Simulation summary

compound, case, theory, remark, result
amorphous InGaZnO4 of low density (5.24 g/cm³), "O atom (bonded to 1 In and 2 Ga; 3.69 Å from the defect) at an O vacancy (charge +2; the missing O was bonded to 1 In and 2 Ga; nearest metals Ga at 2.0 Å, In at 2.6 Å, Zn at 2.8 Å, Ga at 2.8 Å and Ga at 3.2 Å)", HSE06 on r2SCAN geometries, such values missed their lab check; a learned potential made the glass; includes a lasting rearrangement of the glass, quadrupole coupling C_Q of ¹⁷O 5.46 MHz
amorphous In-Ga oxide (In:Ga = 2:1), "O atom (bonded to 3 Ga; 2.81 Å from the defect) at an O vacancy holding two H (charge +2; as one H on metal and a hydroxyl; the missing O was bonded to 2 In and 2 Ga; nearest metals Ga at 1.8 Å, Ga at 1.9 Å, In at 2.7 Å, In at 3.2 Å and Ga at 3.5 Å)", r2SCAN, such values missed their lab check; a learned potential made the glass; includes a lasting rearrangement of the glass, quadrupole coupling C_Q of ¹⁷O 7.06 MHz; field-gradient asymmetry η 0.43
amorphous oxide of Ga and Zn in the atomic ratio 2:1, "O atom (bonded to 2 Ga and 1 Zn; 3.71 Å from the defect) at interstitial H (charge +1; as a hydroxyl; nearest metals Ga at 2.4 Å, Zn at 2.5 Å, Zn at 2.6 Å, Ga at 2.8 Å and Ga at 3.1 Å)", r2SCAN, such values missed their lab check; a learned potential made the glass, quadrupole coupling C_Q of ¹⁷O 5.42 MHz; field-gradient asymmetry η 0.52
non-crystalline In–Ga–Zn oxide with [In]:[Ga]:[Zn] = 2:1:3, "O atom (bonded to 4 Zn at 1.93 to 2.04 Å), undefected host, quenched structure no. 7", r2SCAN with semicore states, such values missed their lab check; a learned potential made the glass, quadrupole coupling C_Q of ¹⁷O -2.50 MHz